Calculated properties

[RPBE on rescaled rev-vdW-DF2 geometries] Mg in place of one Ta atom 1.3 Å below the Al-terminated Al3Ta(110) surface (remark: the same calculation in rev-vdW-DF2 missed its lab check on pure metals): E_sub (Mg replacing Ta, solid Mg and Ta as references) = 1.24 eV, segregation energy relative to the equivalent site 4.0 Å below the surface (negative if this site is favored) = -0.37 eV